Calculated properties

Within r²SCAN+rVV10, Im-3m Cs(110) on I41/amd Mo2N(101), coincidence cell 4 is found to have a work of separation (WoS) of 0.965 J/m², a closest atomic contact across the interface of 3.05 Å and a V_CPD of -1.77 eV.

cubic Hf3MgN in Pm-3m, no. 221 was studied in r²SCAN, where its atomic volume equals 17.7 Å³ per atom.

P63/mmc MoS2(0001) on P63/mmc InGaO3(0001) was studied in r²SCAN+rVV10 with HSE06 band edges, where its valence band offset (MoS2 relative to InGaO3) equals 1.81 eV and its conduction band offset (MoS2 relative to InGaO3) equals -0.0408 eV.

Within r²SCAN, the (510) surface plane of orthorhombic GaIn4N5 in Cmc21, no. 36 is found to have a surface energy γ of 1.50 J/m².

Within r²SCAN+rVV10 with HSE06 band edges, the Fm-3m NaCl(100)/I-4 ZnIn2Te4(001) heterojunction, coincidence cell 2 is found to have a valence band offset (NaCl relative to ZnIn2Te4) of -3.17 eV and a conduction band offset (NaCl relative to ZnIn2Te4) of 2.07 eV.

Fm-3m SrO(100) on R-3m GeSb2Te4(0001) was studied in r²SCAN+rVV10, where its work of separation (WoS) equals 0.345 J/m², its closest atomic contact across the interface equals 3.49 Å and its interfacial dipole shift equals -0.569 eV.

Within HSE, tetragonal GaIn3N4 in I-42m, no. 121 is found to have an electron Fermi-surface complexity factor calculated with the HSE06 hybrid functional of 0.9, a m_e* (HSE06, lightest direction) of 0.09 m0, a maximum eigenvalue of the electron effective mass tensor at the HSE06 level of 0.10 m0, a smallest HSE06 direct gap between the first and second conduction bands near the band edge of 2.98 eV, an assured electron Fermi-surface complexity factor N_v*K* at the HSE06 level of 0.9 and an assured m*_DOS,e (HSE06) of 0.09 m0.

Within HSE06+SOC, GaAs0.125Sb0.875/Al0.3125Ga0.6875As0.25Sb0.75 on AlAs0.25Sb0.75(001) is found to have a valence band offset (GaAs0.125Sb0.875 relative to Al0.3125Ga0.6875As0.25Sb0.75) of 0.186 eV and a calculated E_g(GaAs0.125Sb0.875) of 0.581 eV.

ZrSe3/BiOI bilayer was studied in r²SCAN+rVV10 with HSE06 band edges, where its conduction band offset (ZrSe3 relative to BiOI) equals 0.225 eV.

an Au(111) contact to 1L-PdSe2 was studied in r²SCAN+rVV10 with HSE06 band edges (remark: this method failed a lab check: a barrier's change between two contacts, against spectra), where its Φ_Bn equals 0.869 eV and its Φ_Bp equals 1.38 eV.

the Fm-3m NaF(100)/P3121 B2O3(01-11) heterojunction was studied in r²SCAN+rVV10 with HSE06 band edges, where its valence band offset (NaF relative to B2O3) equals 0.425 eV and its conduction band offset (NaF relative to B2O3) equals 0.747 eV.

Pmc21 AlGaN2(100) [wurtzite (11-20)] with a Pm-3m VRh3(110) overlayer, coincidence cell 3 was studied in r²SCAN+rVV10 with HSE06 band edges (remark: this method failed a lab check: a barrier's change between two metals on one substrate), where its Φ_Bn equals 2.04 eV and its Φ_Bp equals 2.35 eV.

Within r²SCAN+rVV10 with HSE06 band edges, P3221 SiO2(10-10) on Fm-3m ZrO2(110) is found to have a valence band offset (SiO2 relative to ZrO2) of -0.0848 eV and a conduction band offset (SiO2 relative to ZrO2) of 2.78 eV.

Within r²SCAN+DMFT at 600 K with a fixed double counting, paramagnetic, tetragonal B2FeMn2 in I-4m2, no. 119 (double counting: fixed, kelvin: 600) is found to have a band gap of the paramagnetic state from DMFT of 0.0 eV.

Experiment gives the interface of CdS with CuInSe2 (chalcopyrite) a valence band offset of 0.8 eV (in size, XPS) and a conduction band offset of 0.7 eV (in size, single crystal, (011) face, 298 K, CdS deposited at room temperature, non-reactive interface, photoelectron spectroscopy). the F-43m CdS(110)/I-42d CuInSe2(101) heterojunction, coincidence cell 2 was studied in r²SCAN+rVV10 with HSE06 band edges, where its valence band offset (CdS relative to CuInSe2) equals -0.988 eV and its conduction band offset (CdS relative to CuInSe2) equals 0.381 eV.

Within r²SCAN+rVV10 with HSE06 band edges, the I41/amd TiO2(101)/Pnma SrCO3(001) heterojunction is found to have a valence band offset (TiO2 relative to SrCO3) of -0.757 eV and a conduction band offset (TiO2 relative to SrCO3) of -3.57 eV.